tetragonal potassium lithium oxide (KLiO) in P4/nmm, No. 129 / r²SCAN+U / ρ_calc 1.94 g cm⁻³ / energy above the convex hull of competing phases 148 meV per atom
rhombohedral Y2MgCBr4 in R-3m, No. 166 / r²SCAN+rVV10 / ρ_calc 4.51 g cm⁻³ / energy above the convex hull of competing phases 1 meV per atom / E_coh 4.63 eV per atom
tetragonal TlICl in I4/mmm, No. 139 / r²SCAN+rVV10 / ρ_calc 5.69 g cm⁻³ / E_coh 2.50 eV per atom
tetragonal radium barium tin oxide (RaBaSn2O6) in P4/mmm, No. 123 / r2SCAN meta-GGA / ρ_calc 8.06 g cm⁻³ / energy above the convex hull of competing phases 0 meV per atom / E_coh 5.12 eV per atom
hexagonal rubidium molybdenum nitride (Rb6MoN4) in P63mc, No. 186 / r²SCAN+rVV10 / ρ_calc 4.36 g cm⁻³ / energy above the convex hull of competing phases 93 meV per atom / E_coh 3.01 eV per atom
rhombohedral sodium titanium oxide (Na2TiO3) in R-3, No. 148 / r2SCAN meta-GGA / ρ_calc 3.55 g cm⁻³ / E_coh 5.16 eV per atom [observed: Na2TiO3 (phase not stated): density 3.19 g/cm³]
2H-AgNiO2 in P63/mmc, No. 194 / r2SCAN meta-GGA / ρ_calc 7.29 g cm⁻³ / energy above the convex hull of competing phases -62 meV per atom / E_coh 4.11 eV per atom / total DOS at the Fermi energy 0.38 per eV per atom
α-GaGeTe / r²SCAN+rVV10 / ρ_calc 5.40 g cm⁻³ / E_coh 3.48 eV per atom [observed: density 5.3 g/cm³ (rhombohedral, directly measured, below X-ray density)]
rutile VO2 / r2SCAN meta-GGA / ρ_calc 4.72 g cm⁻³ / energy above the convex hull of competing phases 14 meV per atom / E_coh 6.08 eV per atom / total DOS at the Fermi energy 0.43 per eV per atom [observed: density 4.65 g/cm³ (C4 (rutile type)); VO2 (P21/c): cohesive energy 5.96 eV per atom (heats of formation)]
orthorhombic K-Sr-Ag compound K3SrAg in Cmcm, No. 63 / r²SCAN+rVV10 / ρ_calc 1.87 g cm⁻³ / energy above the convex hull of competing phases 42 meV per atom / E_coh 1.64 eV per atom / total DOS at the Fermi energy 0.63 per eV per atom
Rh2TaSn in I4/mmm / r2SCAN meta-GGA / ρ_calc 13.06 g cm⁻³ / energy above the convex hull of competing phases 80 meV per atom / E_coh 6.00 eV per atom / total DOS at the Fermi energy 0.66 per eV per atom
orthorhombic LuHgSeI in Cmcm, No. 63 / r²SCAN+D4 / ρ_calc 6.95 g cm⁻³ / energy above the convex hull of competing phases 37 meV per atom
CsCaI3 in Pm-3m / r²SCAN+rVV10 / ρ_calc 4.03 g cm⁻³ / energy above the convex hull of competing phases 31 meV per atom / E_coh 3.30 eV per atom [observed: CsCaI3 (Pnma): density 4.1 g/cm³ (single crystal)]
Tc5ZnGa3Si6 in P-1 / r2SCAN meta-GGA / ρ_calc 7.78 g cm⁻³ / E_coh 5.08 eV per atom
Tl4(BO3)Cl in Amm2 / r2SCAN meta-GGA / ρ_calc 6.65 g cm⁻³ / energy above the convex hull of competing phases 76 meV per atom / E_coh 4.02 eV per atom
tetragonal Fe-Ir compound FeIr7 in P4/mmm, No. 123 / r2SCAN meta-GGA / ρ_calc 20.84 g cm⁻³ / energy above the convex hull of competing phases 37 meV per atom / E_coh 6.85 eV per atom / total DOS at the Fermi energy 0.81 per eV per atom
tetragonal Ta-Ni-Ru compound Ta2Ni2Ru in I4/mmm, No. 139 / r2SCAN meta-GGA / ρ_calc 13.77 g cm⁻³ / energy above the convex hull of competing phases 23 meV per atom / E_coh 6.65 eV per atom / total DOS at the Fermi energy 0.65 per eV per atom
orthorhombic Tc-Ir-Pt-Be compound TcIr3PtBe3 in Amm2, No. 38 / r2SCAN meta-GGA / ρ_calc 15.38 g cm⁻³ / energy above the convex hull of competing phases 193 meV per atom / E_coh 5.99 eV per atom / total DOS at the Fermi energy 0.24 per eV per atom
cubic Li-Rh compound Li7Rh in Fm-3m, No. 225 / DFT (PBEsol) / ρ_calc 2.06 g cm⁻³ / total DOS at the Fermi energy 0.40 per eV per atom
NaSrHg2 in Fm-3m / r2SCAN meta-GGA / ρ_calc 7.49 g cm⁻³ / energy above the convex hull of competing phases 27 meV per atom / E_coh 1.35 eV per atom / total DOS at the Fermi energy 0.81 per eV per atom
monoclinic Pd2GeSiSe2 in Pc, No. 7 / r²SCAN+rVV10 / ρ_calc 7.21 g cm⁻³ / energy above the convex hull of competing phases 68 meV per atom / E_coh 4.33 eV per atom
cubic Sc-Co-Al compound ScCo2Al in Fm-3m, No. 225 / r2SCAN meta-GGA / ρ_calc 6.00 g cm⁻³ / energy above the convex hull of competing phases 4 meV per atom / E_coh 4.69 eV per atom / total DOS at the Fermi energy 0.30 per eV per atom
rhombohedral BTeO3F in R3, No. 146 / r²SCAN+rVV10 / ρ_calc 4.35 g cm⁻³ / energy above the convex hull of competing phases 49 meV per atom / E_coh 4.98 eV per atom
sinoite (Si2ON2) / r²SCAN+D4 / ρ_calc 2.83 g cm⁻³ / energy above the convex hull of competing phases -18 meV per atom [observed: density 2.8 g/cm³ (theoretical (fully dense) density)]
KBa2Ge2Cl in Cmmm / DFT (PBEsol) / ρ_calc 4.12 g cm⁻³ / total DOS at the Fermi energy 0.22 per eV per atom
hexagonal rhodium antimonide (RhSb) in P63/mmc, No. 194 / r2SCAN meta-GGA / ρ_calc 9.74 g cm⁻³ / energy above the convex hull of competing phases 8 meV per atom / E_coh 4.51 eV per atom / total DOS at the Fermi energy 0.43 per eV per atom [observed: RhSb (Pnma): density 10.27 g/cm³ (X-ray density)]
Er4YAl15 in R-3m / r2SCAN meta-GGA / ρ_calc 5.14 g cm⁻³ / energy above the convex hull of competing phases 2 meV per atom / total DOS at the Fermi energy 0.28 per eV per atom
tetragonal Re-Ga compound ReGa3 in P42/mnm, No. 136 / r2SCAN meta-GGA / ρ_calc 8.92 g cm⁻³ / energy above the convex hull of competing phases 40 meV per atom / E_coh 4.11 eV per atom / total DOS at the Fermi energy 0.53 per eV per atom
orthorhombic Cs2SiP2 in Ibam, No. 72 / r²SCAN+rVV10 / ρ_calc 3.66 g cm⁻³ / energy above the convex hull of competing phases -109 meV per atom / E_coh 3.34 eV per atom
trigonal Mg6Ta2SiC in P3m1, No. 156 / r2SCAN meta-GGA / ρ_calc 4.84 g cm⁻³ / energy above the convex hull of competing phases 140 meV per atom / E_coh 3.98 eV per atom / total DOS at the Fermi energy 0.37 per eV per atom
half-Heusler LiCdP in F-43m, No. 216 / DFT (PBEsol) / ρ_calc 4.54 g cm⁻³
YF3 in Pm-3m / r2SCAN meta-GGA / ρ_calc 2.94 g cm⁻³ / E_coh 6.06 eV per atom [observed: YF3 (Pnma): density 5.07 g/cm³, cohesive energy 6.14 eV per atom (heats of formation)]